Calculated properties

Task: estimate the PBEsol on HSE06 geometries result for a niobium interstitial in diamond cubic Si [Fd3̄m] (charge +1, spin 1, about C3v symmetry, nucleus: Si with 4 Si at 2.34 to 2.46 Å and 1 Nb at 2.81 Å, 2.81 Å from the atom with the most spin, mean of 3 alike) (remark: sensitive to the k-mesh).
Answer: net spin on the atom (in its Voronoi cell) 0.045 electrons